{"formula": "bilayer of a-HfO2 on top of a-SiO2", "case": "interstitial H (charge -1; 2.3 Å into the amorphous SiO2 from the interface; nearest its centre are H at 0.0 Å, Si at 1.5 Å and O at 2.4 Å) in a stack", "xc": "PBEsol on HSE06 geometries", "remark": "atoms' shifts narrowly missed their lab check; one small model of the interface", "initial-state O 1s binding-energy shift caused by the defect (one atom 3.3 Å from the defect's centre, the lower in value of 2 sorts there) [eV]": -0.43, "initial-state O 1s binding-energy shift caused by the defect (mean over 2 atoms 3.3 Å from the defect's centre, the higher in value of 2 sorts there) [eV]": -0.16}
{"formula": "amorphous HfO2 on amorphous InGaZn4O7", "case": "O vacancy with added 2 H (charge +4; 0.5 Å into the amorphous InGaZn4O7 from the interface; nearest its centre are H at 0.6 Å, O at 1.0 Å and H at 1.5 Å) in a stack", "xc": "PBEsol on HSE06 geometries", "remark": "atoms' shifts narrowly missed their lab check; one small model of the interface; includes a wider rearrangement of the stack; an unsure alignment; atoms move off their sites; the passivant doesn't stay bonded at the defect; the defect has rebonded away from its first site", "initial-state O 1s binding-energy shift caused by the defect (one atom 1.0 Å from the defect's centre) [eV]": 1.41, "initial-state O 1s binding-energy shift caused by the defect (one atom 2.1 Å from the defect's centre, the lower in value of 2 sorts there) [eV]": 0.58, "initial-state O 1s binding-energy shift caused by the defect (one atom 2.1 Å from the defect's centre, the higher in value of 2 sorts there) [eV]": 1.68, "initial-state Zn 2p binding-energy shift caused by the defect (one atom 2.2 Å from the defect's centre) [eV]": 0.70, "initial-state O 1s binding-energy shift caused by the defect (one atom 2.3 Å from the defect's centre) [eV]": 0.22, "initial-state Hf 4f binding-energy shift caused by the defect (one atom 2.4 Å from the defect's centre) [eV]": 0.62}
{"formula": "HfO2/SiO2/Si(001) stack with La doping in the dielectric", "case": "Si dangling bond (backed by two Si and one O) with added OH (charge 0; 0.7 Å into the amorphous SiO2 from the Si/SiO2 interface at the channel's lower face; nearest its centre are O at 0.5 Å, H at 1.0 Å and Si at 1.3 Å) in a stack", "xc": "PBEsol on HSE06 geometries", "remark": "atoms' shifts narrowly missed their lab check; one small model of the interface", "initial-state O 1s binding-energy shift caused by the defect (one atom 3.8 Å from the defect's centre) [eV]": 0.13, "initial-state O 1s binding-energy shift caused by the defect (one atom 3.9 Å from the defect's centre) [eV]": -0.06, "initial-state Si 2p binding-energy shift caused by the defect (mean over 2 atoms 4.0 Å from the defect's centre) [eV]": 0.01, "initial-state Si 2p binding-energy shift caused by the defect (one atom 4.2 Å from the defect's centre) [eV]": -0.03, "initial-state Si 2p binding-energy shift caused by the defect (one atom 4.4 Å from the defect's centre) [eV]": 0.08, "initial-state Si 2p binding-energy shift caused by the defect (one atom 4.5 Å from the defect's centre) [eV]": -0.02}
{"formula": "orthorhombic Hf0.5Zr0.5O2(100) on amorphous SiO2", "case": "O vacancy with added H (charge +1; 0.4 Å into the orthorhombic Hf0.5Zr0.5O2 from the interface; nearest its centre are H at 0.0 Å, Hf at 2.0 Å and Zr at 2.0 Å) in a stack", "xc": "PBEsol on HSE06 geometries", "remark": "atoms' shifts narrowly missed their lab check; one small model of the interface; the alloy is an ordered stand-in; includes a wider rearrangement of the stack", "initial-state O 1s binding-energy shift caused by the defect (one atom 2.8 Å from the defect's centre) [eV]": 0.46, "initial-state O 1s binding-energy shift caused by the defect (one atom 2.9 Å from the defect's centre) [eV]": 0.25, "initial-state O 1s binding-energy shift caused by the defect (one atom 3.0 Å from the defect's centre) [eV]": 0.28, "initial-state O 1s binding-energy shift caused by the defect (one atom 3.1 Å from the defect's centre) [eV]": 0.43, "initial-state O 1s binding-energy shift caused by the defect (one atom 3.2 Å from the defect's centre) [eV]": 0.40, "initial-state O 1s binding-energy shift caused by the defect (one atom 3.4 Å from the defect's centre) [eV]": 0.24}
{"formula": "W(110)/m-HfO2(010)/W(110) MIM structure with 5.6 added oxygen atoms per nm²", "case": "H on O's site (1.8 Å into the monoclinic HfO2(010) from the electrode's outer plane; nearest its centre are H at 0.0 Å, W at 1.9 Å and Hf at 2.1 Å) in a stack", "xc": "PBEsol on r2SCAN geometries", "remark": "atoms' shifts narrowly missed their lab check; one small model of the interface; includes a wider rearrangement of the stack", "initial-state O 1s binding-energy shift caused by the defect (one atom 2.7 Å from the defect's centre, the higher in value of 2 sorts there) [eV]": -0.62, "initial-state W 4f binding-energy shift caused by the defect (one atom 2.9 Å from the defect's centre) [eV]": -0.31, "initial-state O 1s binding-energy shift caused by the defect (one atom 2.9 Å from the defect's centre) [eV]": -0.02, "initial-state O 1s binding-energy shift caused by the defect (one atom 3.1 Å from the defect's centre) [eV]": -0.19, "initial-state W 4f binding-energy shift caused by the defect (one atom 3.2 Å from the defect's centre) [eV]": 0.00, "initial-state W 4f binding-energy shift caused by the defect (one atom 3.3 Å from the defect's centre, the lower in value of 2 sorts there) [eV]": -0.07}
{"formula": "m-ZrO2(010) with TiN(001) top and bottom electrodes and 5.5 additional O atoms per nm²", "case": "interstitial O (4.3 Å into the monoclinic ZrO2(010) from the electrode's outer plane; nearest its centre are O at 0.0 Å, Zr at 2.1 Å and Zr at 2.1 Å) in a stack", "xc": "PBEsol on r2SCAN geometries", "remark": "atoms' shifts narrowly missed their lab check; one small model of the interface; includes a wider rearrangement of the stack", "initial-state O 1s binding-energy shift caused by the defect (one atom 2.8 Å from the defect's centre, the highest in value of 3 sorts there) [eV]": 0.34, "initial-state O 1s binding-energy shift caused by the defect (one atom 3.0 Å from the defect's centre) [eV]": 0.17, "initial-state O 1s binding-energy shift caused by the defect (one atom 3.1 Å from the defect's centre) [eV]": -0.37, "initial-state Zr 3d binding-energy shift caused by the defect (one atom 3.3 Å from the defect's centre) [eV]": -0.06, "initial-state O 1s binding-energy shift caused by the defect (one atom 3.4 Å from the defect's centre) [eV]": 0.01, "initial-state O 1s binding-energy shift caused by the defect (mean over 2 atoms 3.5 Å from the defect's centre, the lower in value of 2 sorts there) [eV]": -0.16}
{"formula": "HfO2 on (001) silicon", "case": "Si vacancy (charge 0; 0.4 Å into the Si from the interface; nearest its centre are O at 2.0 Å, Si at 2.1 Å and Si at 2.2 Å) in a stack", "xc": "PBEsol on HSE06 geometries", "remark": "atoms' shifts narrowly missed their lab check; one small model of the interface", "initial-state O 1s binding-energy shift caused by the defect (one atom 2.0 Å from the defect's centre) [eV]": -1.38, "initial-state Si 2p binding-energy shift caused by the defect (one atom 2.1 Å from the defect's centre) [eV]": 1.15, "initial-state Si 2p binding-energy shift caused by the defect (one atom 2.2 Å from the defect's centre) [eV]": 0.39, "initial-state O 1s binding-energy shift caused by the defect (one atom 2.4 Å from the defect's centre) [eV]": 0.14, "initial-state Si 2p binding-energy shift caused by the defect (one atom 3.1 Å from the defect's centre) [eV]": -0.30, "initial-state Hf 4f binding-energy shift caused by the defect (one atom 3.4 Å from the defect's centre) [eV]": -0.30}
{"formula": "SiO2 on Si0.5Ge0.5(001) strained to Si", "case": "Si dangling bond (backed by two Si and one Ge, a model of the Pb1 centre) (charge -1; 0.7 Å into the Si0.5Ge0.5 from the interface; nearest its centre are Si at 0.0 Å, Si at 2.3 Å and Si at 2.3 Å) in a stack", "xc": "PBEsol on HSE06 geometries", "remark": "atoms' shifts narrowly missed their lab check; one small model of the interface; the alloy is an ordered stand-in", "initial-state O 1s binding-energy shift caused by the defect (one atom 3.3 Å from the defect's centre, the higher in value of 2 sorts there) [eV]": -0.38, "initial-state O 1s binding-energy shift caused by the defect (one atom 3.6 Å from the defect's centre) [eV]": -0.48, "initial-state Si 2p binding-energy shift caused by the defect (one atom 3.6 Å from the defect's centre, the lower in value of 2 sorts there) [eV]": -0.36, "initial-state Si 2p binding-energy shift caused by the defect (one atom 3.6 Å from the defect's centre, the higher in value of 2 sorts there) [eV]": -0.26, "initial-state O 1s binding-energy shift caused by the defect (one atom 3.7 Å from the defect's centre) [eV]": -0.33, "initial-state Si 2p binding-energy shift caused by the defect (mean over 2 atoms 3.9 Å from the defect's centre) [eV]": -0.38}
{"formula": "SiO2 on InGaZnO4 (both amorphous, model 2)", "case": "Ga vacancy with added H (charge +2; spin moment 2 μB; 2.2 Å into the amorphous InGaZnO4 from the interface; nearest its centre are H at 0.4 Å, O at 1.3 Å and O at 1.8 Å) in a stack", "xc": "PBEsol on HSE06 geometries", "remark": "atoms' shifts narrowly missed their lab check; one small model of the interface; includes a wider rearrangement of the stack; atoms move off their sites", "initial-state O 1s binding-energy shift caused by the defect (one atom 3.0 Å from the defect's centre) [eV]": 0.42, "initial-state Ga 2p binding-energy shift caused by the defect (one atom 3.0 Å from the defect's centre) [eV]": 0.68, "initial-state Zn 2p binding-energy shift caused by the defect (one atom 3.1 Å from the defect's centre) [eV]": -0.17, "initial-state In 3d binding-energy shift caused by the defect (one atom 3.3 Å from the defect's centre) [eV]": 0.89, "initial-state Ga 2p binding-energy shift caused by the defect (one atom 3.3 Å from the defect's centre) [eV]": 0.25, "initial-state Zn 2p binding-energy shift caused by the defect (one atom 3.4 Å from the defect's centre) [eV]": 0.31}
{"formula": "polar-face SiO2/4H-SiC interface model 4", "case": "regular C-C bond with added F (charge +1; 0.2 Å into the 4H-SiC from the interface at the Si face (0001) of 4H-SiC; nearest its centre are C at 1.0 Å, C at 1.6 Å and C at 1.9 Å) in a stack", "xc": "PBEsol on HSE06 geometries", "remark": "atoms' shifts narrowly missed their lab check; one small model of the interface; the passivant doesn't stay bonded at the defect; a bond of the stack has broken; the named bond stays whole, and another breaks", "initial-state O 1s binding-energy shift caused by the defect (one atom 3.0 Å from the defect's centre) [eV]": 0.43, "initial-state O 1s binding-energy shift caused by the defect (one atom 3.1 Å from the defect's centre, the lower in value of 2 sorts there) [eV]": 0.39, "initial-state O 1s binding-energy shift caused by the defect (one atom 3.1 Å from the defect's centre, the higher in value of 2 sorts there) [eV]": 0.93, "initial-state Si 2p binding-energy shift caused by the defect (one atom 3.3 Å from the defect's centre, the lower in value of 2 sorts there) [eV]": 0.57, "initial-state Si 2p binding-energy shift caused by the defect (one atom 3.3 Å from the defect's centre, the higher in value of 2 sorts there) [eV]": 0.81, "initial-state Si 2p binding-energy shift caused by the defect (one atom 3.5 Å from the defect's centre) [eV]": 0.81}
{"formula": "orthorhombic Hf0.5Zr0.5O2 between TiN(111) electrodes with 5.6 more O per nm²", "case": "N on O's site (1.5 Å outside the electrode's outer plane that the polarization points towards; nearest its centre are N at 0.0 Å, Ti at 2.1 Å and Hf at 2.1 Å) in a stack", "xc": "PBEsol on r2SCAN geometries", "remark": "atoms' shifts narrowly missed their lab check; one small model of the interface; the oxide has a head-to-head domain wall", "initial-state O 1s binding-energy shift caused by the defect (one atom 3.0 Å from the defect's centre) [eV]": -0.11, "initial-state N 1s binding-energy shift caused by the defect (one atom 3.0 Å from the defect's centre) [eV]": -0.04, "initial-state O 1s binding-energy shift caused by the defect (one atom 3.1 Å from the defect's centre) [eV]": -0.07, "initial-state N 1s binding-energy shift caused by the defect (mean over 2 atoms 3.1 Å from the defect's centre) [eV]": -0.02, "initial-state O 1s binding-energy shift caused by the defect (mean over 3 atoms 3.2 Å from the defect's centre) [eV]": -0.10, "initial-state O 1s binding-energy shift caused by the defect (one atom 3.4 Å from the defect's centre) [eV]": -0.11}